At the r2SCAN level, Al₃W [C2/m] shows a density of 7.21 g/cm³, an energy above competing phases of 141 meV/atom, a cohesive energy of 4.74 eV/atom and a states at Fermi level of 0.40 per eV per atom. According to PBEsol, CoCu₂La₂ [Cmcm] has a density of 7.60 g/cm³, an energy above competing phases of 48 meV/atom and a states at Fermi level of 0.66 per eV per atom. According to r2SCAN, Zn₃N₂ (zinc nitride) [Pnma] has a density of 6.82 g/cm³, an energy above competing phases of 238 meV/atom, a cohesive energy of 2.59 eV/atom and a states at Fermi level of 0.03 per eV per atom. Experiment gives Zn3N2 (cubic, Ia-3) a density of 6.22 g/cm³ (298 K). According to r2SCAN, MnNi₃Si₈ [Pm3̄m] has a density of 4.84 g/cm³, an energy above competing phases of 19 meV/atom, a cohesive energy of 4.85 eV/atom and a states at Fermi level of 0.29 per eV per atom.